Calculated properties

Calculations on BiOS (I4/mmm) with r²SCAN+rVV10 yield a theoretical density of 7.64 g/cm3, a decomposition energy ΔEd (compound minus competing phases) of 81 meV per atom and a cohesive energy per atom of 3.75 eV/atom.